Calculated properties

rev-vdW-DF2 run on orthorhombic Sr3SiH2 (space group Cmcm, no. 63) finished: theoretical smallest direct gap = 0.316 eV
PBE0-1/3 run on tetragonal SnGe2SiO8 (space group P-4, no. 81) finished: theoretical smallest direct gap = 6.715 eV, median energy of the optical transitions = 13.54 eV
DD-r2SCANH run on Ca4SnGeS6 (space group C2/m) finished: theoretical smallest direct gap = 2.325 eV
DD-RSH-CAM run on ilmenite-type zinc metatitanate (space group R-3, no. 148), [0001] axis strained uniaxially by +1% finished: theoretical smallest direct gap = 6.002 eV [measured: unstrained ZnTiO3 (R-3): band gap = 3.1 eV]
DFT (r2SCAN) run on CdHg2Zn2S5 (space group C2221), on the lattice of MgHg2Zn2S5 finished: theoretical smallest direct gap = 0.925 eV
GW (G₀W₀@HSE06) run on trigonal Al6P3AsSb2 (space group P3m1, no. 156) finished: theoretical smallest direct gap = 1.684 eV
LAK run on YBiIn2O6 (space group P-6m2) finished: theoretical smallest direct gap = 2.744 eV
GW (G₀W₀@r2SCAN) run on triclinic PdO2F2 (space group P-1, no. 2) finished: theoretical smallest direct gap = 2.690 eV